Computed values

1. Re (P63/mmc), Y migration by the vacancy mechanism, on Re's site, paired with a vacancy of Re: DFT (r2SCAN) Bader charge of Y (at the transition state) 1.44 e, magnetic moment of Y (at the transition state) 0 μB, relaxation volume (at the transition state) 6.2 Å³, shortest Y-Re distance (at the transition state) 2.73 Å
2. alpha-quartz silicon(IV) oxide (P3₂21, No. 154), Zr–As defect pair (Zr_{Si}–As_{Si}), charge 0, spin 1/2, about C1 symmetry, nucleus: Zr with 5 O at 1.92 to 2.84 Å, part of the defect, 3.25 Å from the atom with the most spin: hybrid DFT (HSE06) (remark: this charge is never the stable one; the isotropic part is numerically unsure by about 3 MHz; the isotropic part lacks core polarization) principal ⁹¹Zr hyperfine value (smallest in size) -0.79 MHz, principal ⁹¹Zr hyperfine value (middle in size) -0.90 MHz, principal ⁹¹Zr hyperfine value (largest in size) -1.47 MHz
3. WZ Al₀.₆₇Sc₀.₃₃N(0001) between (0001)-oriented ruthenium plates with no voltage across them, 8 cation planes thick, ordered alloy with zigzag chains of the rarer cation, hcp Ru strained to fit the film, abrupt single-domain model, with 1 N added for each outermost cation at its top interface, polarized toward the top interface, at the interface that the polarization points away from: r2SCAN+rVV10 (remark: not checked against measurements) areal density of contacts from the film's Sc to the electrode's Ru 13.3 per nm², shortest length of contacts from the film's Sc to the electrode's Ru 2.69 Å, mean length of contacts from the film's Sc to the electrode's Ru 3.12 Å
4. ordered Hf₀.₅Zr₀.₅O₂ (Pc, No. 7), substitutional Co impurity at the Hf site, polar orthorhombic phase, Hf and Zr in alternate (001) planes, charge -2, spin 3/2, about C1 symmetry, nucleus: Hf with 7 O at 2.04 to 2.30 Å, 3.71 Å from the atom with the most spin: r2SCAN on HSE06 geometries net spin on the atom (in its Voronoi cell) 0.002 electrons
5. baddeleyite-type hafnium(IV) oxide, Nb–Al defect pair (Nb_{Hf}–Al_{Hf}), in its lowest form at each charge: DFT (r2SCAN) (remark: the pair may not be bound; the supercell may bias an open shell's anisotropy; not checked against measurements) lowest principal value of the elastic dipole (positive if it expands the crystal) (charge -2, Fermi level at the valence band top) -14.4 eV, middle principal value of the elastic dipole (positive if it expands the crystal) (charge -2, Fermi level at the valence band top) -0.6 eV, highest principal value of the elastic dipole (positive if it expands the crystal) (charge -2, Fermi level at the valence band top) 3.9 eV
6. amorphous indium-gallium oxide (3:1 In:Ga), Ga atom (bonded to 4 O; 3.71 Å from the defect) at an O vacancy (charge 0; the missing O was bonded to 3 In and 1 Ga; nearest metals Ga at 1.6 Å, In at 2.0 Å, In at 2.3 Å, In at 2.7 Å and Ga at 3.4 Å): DFT (r2SCAN) (remark: such values missed their lab check; a learned potential made the glass; it may ionize in a larger cell) quadrupole coupling C_Q of ⁷¹Ga -17.1 MHz, field-gradient asymmetry η 0.89
7. disilicon dinitride oxide (Cmc2₁, No. 36), sinoite structure, axes c < b < a, in shear on (100) along [001], other stresses relaxed: DFT (PBEsol) true shear stress (at 33.2% shear strain) 14.5 GPa, true shear stress (at 35% shear strain) -3.30 GPa
8. the reaction C2H5* → C2H4* + H* on Hf/N-terminated HfN(100): RPBE//rev-vdW-DF2 activation barrier from the adsorbed reactant 1.19 eV
9. gas-phase dissociation SbH(NEtMe)2 → SbH(NEtMe) + NEtMe: r2SCAN-D4//ωB97X-D3(BJ) (remark: not checked against measurements) bond dissociation energy at 0 K 1.85 eV
10. AlCl₃ adsorbed on the CH₂CHCH₂-precovered (3.2 nm⁻²), Al/Ni-terminated NiAl(110) surface, 0.94 nm² cell: r2SCAN+rVV10//rev-vdW-DF2 (remark: the same calculation in rev-vdW-DF2 missed its lab check on clean surfaces) adsorption energy (negative if bound) -2.18 eV, change in adsorption energy from the clean surface (positive if weaker) -0.36 eV
11. amorphous mixed oxide of indium, gallium and zinc in the atomic proportions 2:1:1, O atom (bonded to 1 In, 2 Ga and 1 Zn at 1.86 to 2.14 Å), defect-free, quenched sample 8: LAK on r2SCAN geometries (remark: such values missed their lab check; a learned potential made the glass) quadrupole coupling C_Q of ¹⁷O 2.51 MHz
12. Ta(CH₃)Cl₂ adsorbate on an ε-TaN(101̄1) slab with N termination: rev-vdW-DF2 shortest bond from adsorbate Ta to surface N 1.99 Å, shortest bond from adsorbate Ta to surface Ta 2.72 Å, shortest bond from adsorbate C to surface Ta 2.46 Å, shortest bond from adsorbate H to surface Ta 2.11 Å, shortest bond from adsorbate Cl to surface Ta 2.58 Å, Ta-C bond length within the adsorbate 2.22 Å
13. amorphous mixed oxide of indium, gallium and zinc in the atomic proportions 3:2:1, In atom (with a share of the trapped electrons; neighbours O at 2.18, 2.18, 2.19 and 2.37 Å; nearest metal Ga at 2.68 Å; 1.85 Å from the defect) at an O vacancy holding one H (charge -1; as H on metal; the missing O was bonded to 1 In, 2 Ga and 1 Zn; nearest metals Ga at 1.8 Å, In at 1.9 Å, Ga at 2.3 Å, Zn at 2.3 Å and Ga at 3.5 Å): DFT (r2SCAN) (remark: not checked against measurements; a learned potential made the glass; metals trap two of the electrons, and in HSE06 such forms are almost never as stable as charge +1; without the cell's charged background, about 0.2 eV higher per unit of positive charge; with the core hole its sign may differ) initial-state In 1s binding-energy shift (relative to its element's mean in the defect-free film) 0.30 eV, initial-state In 1s binding-energy shift (relative to the same atom without the defect) 0.20 eV
14. Mo/Si-terminated tetragonal MoSi₂(110) with one Mo atom at 4.6 Å depth replaced by Zr: RPBE on rescaled rev-vdW-DF2 geometries (remark: the same calculation in rev-vdW-DF2 missed its lab check on pure metals) substitution energy (Zr taken from solid Zr, Mo returned to solid Mo) 1.03 eV
15. reaction Ti(CH3)2Cp2(g) + 16 H2(g) → Ti(s) + 12 CH4(g): RPBE//rev-vdW-DF2 (remark: this method missed its lab check, putting depositions too far uphill) electronic reaction energy -13.33 eV, reaction free energy with each gas at 1 bar (200 °C) -8.73 eV, reaction free energy with each gas at 1 bar (300 °C) -8.28 eV, reaction free energy with each gas at 1 bar (400 °C) -7.76 eV
16. (2×1) Si(100) with H on every dimer atom, one each, etch step (*Si)Si(OH)3 + H2O(g) + H2O(g) → *SiH + H2O(g) + Si(OH)4(g) (H2O breaking the last Si-Si back bond, with a second H2O as the proton's relay; once the site has reacted with 2 H2O), 1.18 nm² cell: rev-vdW-DF2//r2SCAN+rVV10 (remark: r2SCAN+rVV10 missed its lab check on barriers; a higher saddle may lie on the way; the saddle may be that of another motion) activation barrier (from the adsorbed state) 1.22 eV, transition-state energy (relative to the separated reactants) 0.24 eV, reverse barrier (from the adsorbed products) 1.93 eV